Computed values

Calculations on H at an interstitial site in amorphous InGaZnO4 formed by cooling at 3 K/ps (charge -1 (hydroxyl), O–Zn bond lengths 1.99 and 2.00 Å, O–In 2.24 Å, H to next O 1.74 Å) with DFT (r2SCAN) (remark: a learned potential made the glass; this method's wavenumbers just missed their lab check) yield an O-H stretching mode frequency (harmonic) of 3292 cm^-1, a length of the O–H bond of 0.984 Å and a q_Bader(H) of 0.61 e.